{"compound": "bare tungsten(110)", "system": "reaction WCl5 → WCl4* + Cl* at a full inhibitor layer of (dimethylamino)trimethylsilane (bound by SiMe3(NMe2) → SiC5H14N* + ½ H2; 2.0 per nm²), 1.48 nm² cell, gas at 10 Pa", "method": "transition-state theory on rev-vdW-DF2//r2SCAN+rVV10", "remark": "not checked against measurements; from a constrained structure, not a true saddle; other bonds change too; the inhibitors move aside, over an unknown barrier; with estimated vibrations", "log10 of the reverse rate constant in s⁻¹ at 400 °C": 9.2}